First-principles data

[HSE] near-interface Ga dangling bond with three N back-bonds at SiO2 on both polar faces of GaN, 0.7 Å into the GaN from interface 1, the Ga face, (0001), of GaN against SiO2, total charge 0, reaction: Ga• + NH3 → Ga-NH2 + H (remark: one path at one site in one model; the dangling bond's spin starts on another atom; the released atom ends up bonded, not free; only one step of a longer route, starting from an intermediate; not checked against measurements): initial-state energy relative to the isolated neutral dangling bond and gas-phase NH3 = -1.19 eV, transition-state energy, ETS, with the bare neutral dangling bond and NH3 in the gas phase as the energy zero = 0.34 eV, formation energy of the final state from the neutral dangling bond and gas-phase NH3 = 0.05 eV